hexagonal BN, O_N–B_N complex, at the measured lattice, charge 0, spin 1/2, about C1 symmetry, nucleus: N with 3 B at 1.44 to 1.45 Å, 3.27 Å from the atom with the most spin, the lower in isotropic coupling's size of 2 such | hybrid DFT (HSE06) | ¹⁴N isotropic hyperfine coupling constant: 3.10 MHz | dipolar hyperfine coupling T of ¹⁴N (A∥ = A_iso + 2T): 0.78 MHz | ¹⁴N nuclear quadrupole coupling constant: -0.12 MHz | EFG asymmetry (V_xx − V_yy)/V_zz: 0.10 | integrated spin magnetization in the atom's Voronoi volume: 0.016 electrons | integrated s spin density inside the atomic PAW sphere: 0.001 electrons
AlN, Os_Al, charge +2, spin 1/2, about Cs symmetry, nucleus: N with 1 Os at 1.94 Å and 3 Al at 1.94 to 1.95 Å, 1.94 Å from the atom with the most spin | PBEsol on HSE06 geometries | ¹⁴N isotropic hyperfine coupling constant: -0.53 MHz | dipolar hyperfine coupling T of ¹⁴N (A∥ = A_iso + 2T): 1.47 MHz | integrated spin magnetization in the atom's Voronoi volume: 0.026 electrons
GaN, Sc_Ga–Mn_Ga complex, charge +2, spin 1, about Cs symmetry, nucleus: N with 1 Mn at 1.80 Å and 3 Ga at 2.04 Å, 1.8 Å from the atom with the most spin, mean of 2 alike | PBEsol on HSE06 geometries | ¹⁴N isotropic hyperfine coupling constant: -1.40 MHz | dipolar hyperfine coupling T of ¹⁴N (A∥ = A_iso + 2T): -1.24 MHz | ¹⁴N nuclear quadrupole coupling constant: 0.63 MHz | integrated spin magnetization in the atom's Voronoi volume: 0.013 electrons